Simulation summary

SnGe (Fmmm), +1.5% shear strain between [010] and [100]; PBE; lowest optical phonon at the zone centre (negative if imaginary): 32.26 cm⁻¹